{"compound": "C28H26Sn2", "space_group": "P-1, triclinic", "method": "SevenNet-0+D3(BJ) (machine-learned potential)", "remark": "without LO-TO splitting", "highest zone-center phonon frequency [cm⁻¹]": 3240}
{"compound": "AuCu2Sn4", "space_group": "C2/m", "method": "PET-OMAD-S (machine-learned potential)", "remark": "without LO-TO splitting", "highest zone-center phonon frequency [cm⁻¹]": 162}
{"compound": "Ni7Pt5", "space_group": "C222, orthorhombic", "method": "MEAM (force field)", "remark": "without LO-TO splitting", "highest zone-center phonon frequency [cm⁻¹]": 257}
{"compound": "In3PtZr4", "space_group": "P4/mmm, tetragonal", "method": "DFT-PBEsol", "remark": "without LO-TO splitting", "highest zone-center phonon frequency [cm⁻¹]": 196}
{"compound": "AgRbCsP", "space_group": "P21/m, monoclinic", "method": "MACE-MPA-0 (machine-learned potential)", "remark": "without LO-TO splitting", "highest zone-center phonon frequency [cm⁻¹]": 286}
{"compound": "Ir4Ti3Mg", "space_group": "R-3m, rhombohedral", "method": "DFT-PBEsol", "remark": "without LO-TO splitting", "highest zone-center phonon frequency [cm⁻¹]": 337}
{"compound": "SrAu2O2", "space_group": "I41/amd", "method": "MACE-MPA-0 (machine-learned potential)", "remark": "without LO-TO splitting", "highest zone-center phonon frequency [cm⁻¹]": 506}
{"compound": "AlScO3", "space_group": "P21/m, monoclinic", "method": "MACE-MPA-0 (machine-learned potential)", "remark": "without LO-TO splitting", "highest zone-center phonon frequency [cm⁻¹]": 743}